With DFT-r2SCAN, we obtain for the beta-Ga2O3 (001) surface (C2/m) (22.6 Å thick film) a mean distance to the nearest neighbour of 1.851 Å, a distance between the film's outermost nuclei of 21.61 Å and a shortest distance between two atoms of 1.785 Å.

With SevenNet-0 (machine-learned potential), we obtain for Pt on the Co site (Pt(Co)) in B20 CoGe (P213) (1 in every 16 substituted) a substitution energy of 0.1 eV.

With DFT-PBEsol, we obtain for cubic Mn2Co21B6 (Fm-3m) a density of states within about 0.4 eV of the Fermi level of 1.195 states/eV per atom, a spin polarisation near the Fermi level of -30.60 % and a largest spin moment on one atom of 2.663 μB.

With PET-OMat-S (machine-learned potential), we obtain for As on the Si site (As(Si)) in monoclinic ordered PtGe0.5Si0.5 (P21/m) (1 in every 8 substituted) a substitution energy of 0.9 eV.